Computed values

Within PBEsol on HSE06 geometries, the titanium–calcium complex (Ti_Hf–Ca_Hf) in monoclinic hafnium(IV) oxide (No. 14) (charge -1, spin 1/2, about C1 symmetry, nucleus: Hf with 7 O at 2.02 to 2.28 Å, 2.15 Å from the atom with the most spin) (remark: this charge is never the stable one) is found to have a net spin on the atom (in its Voronoi cell) of -0.001 electrons.

The silicon–nitrogen complex (Si_Zr–N_O) in monoclinic zirconium(IV) oxide (No. 14) (charge 0, spin 1/2, on the O site with 4 Zr at a mean 2.21 Å, about C1 symmetry, nucleus: Si with 3 O at 1.65 to 1.70 Å and 1 N at 1.77 Å, part of the defect, 1.77 Å from the atom with the most spin) was studied in DD-PBE0 on HSE06 geometries (remark: this charge is never the stable one), where its net spin on the atom (in its Voronoi cell) equals -0.002 electrons.

Within HSE, a tin dopant on an arsenic site in gallium monoarsenide (charge 0, spin 1/2, about C1 symmetry, nucleus: As with 4 Ga at 2.45 to 2.47 Å, 3.99 Å from the atom with the most spin) (remark: probably depends on the cell's size; sensitive to the k-mesh) is found to have a net spin on the atom (in its Voronoi cell) of 0.044 electrons, a net s spin on the atom (in its PAW sphere) of 0.001 electrons and a net p spin on the atom (in its PAW sphere) of 0.026 electrons.

Within r²SCAN on HSE06 geometries, the nitrogen–sulfur complex (N_i–S_C) in 4H-carborundum (4H polytype, charge 0, spin 1/2, on the hexagonal site of C, about C1 symmetry, nucleus: C with 4 Si at 1.88 to 1.89 Å, 3.58 Å from the atom with the most spin) (remark: this charge is never the stable one) is found to have a net spin on the atom (in its Voronoi cell) of 0.005 electrons.

Within DD-PBE0 on HSE06 geometries, Al on Si's site next to Se on Si's site in diamond cubic Si (Fd-3m) (charge 0, spin 1/2, about C3v symmetry, nucleus: Si with 4 Si at 2.36 Å, 3.86 Å from the atom with the most spin, mean of 3 alike) (remark: probably depends on the cell's size) is found to have a net spin on the atom (in its Voronoi cell) of 0.008 electrons.

N on Ge's site next to a vacancy of Ge in diamond-cubic Ge (Fd-3m) (at the measured lattice, charge 0, spin 1/2, about Cs symmetry, nucleus: Ge with 4 Ge at 2.45 to 2.46 Å, 4.13 Å from the atom with the most spin) was studied in HSE (remark: probably depends on the cell's size; sensitive to the k-mesh), where its net spin on the atom (in its Voronoi cell) equals 0.036 electrons, its net s spin on the atom (in its PAW sphere) equals 0.002 electrons, its net p spin on the atom (in its PAW sphere) equals 0.020 electrons and its net d spin on the atom (in its PAW sphere) equals 0.001 electrons.

The titanium–lithium complex (Ti_Mg–Li_Mg) in magnesium monoxide (charge 0, spin 1/2, about Cs symmetry, nucleus: Ti with 6 O at 1.97 to 2.13 Å, part of the defect and with the most spin) was studied in DD-PBE0 on HSE06 geometries, where its net spin on the atom (in its Voronoi cell) equals 0.895 electrons.

The silicon–oxygen complex (Si_N–O_N) in beta-trisilicon tetranitride (charge -1, spin 1/2, on the N site with 3 Si at a mean 1.74 Å and the N site with 3 Si at a mean 1.74 Å, about C1 symmetry, nucleus: Si with 3 N at 1.75 to 1.78 Å, with the most spin) was studied in DD-PBE0 on HSE06 geometries, where its net spin on the atom (in its Voronoi cell) equals 0.411 electrons.

Within r²SCAN on HSE06 geometries, the tantalum–gallium complex (Ta_Hf–Ga_Hf) in ordered Hf0.5Zr0.5O2 (No. 7) (polar orthorhombic phase, Hf and Zr in alternate (001) planes, charge -1, spin 1/2, about C1 symmetry, nucleus: Zr with 7 O at 2.03 to 2.29 Å, 3.44 Å from the atom with the most spin) is found to have a net spin on the atom (in its Voronoi cell) of 0.017 electrons.

The nitrogen–carbon complex (N_O–C_N) in orthorhombic disilicon dinitride oxide (No. 36) (charge -1, spin 1/2, about C1 symmetry, nucleus: C with 3 Si at 1.79 to 1.82 Å, part of the defect and with the most spin) was studied in r²SCAN on HSE06 geometries, where its net spin on the atom (in its Voronoi cell) equals 0.731 electrons.

Within r²SCAN on HSE06 geometries, the sulfur–germanium complex (S_O–Ge_Si) in quartz (silicon(IV) oxide) (No. 154) (charge -1, spin 1/2, about C1 symmetry, nucleus: Si with 4 O at 1.58 to 1.63 Å, 3.22 Å from the atom with the most spin) (remark: a lower, rearranged state exists) is found to have a net spin on the atom (in its Voronoi cell) of 0.003 electrons.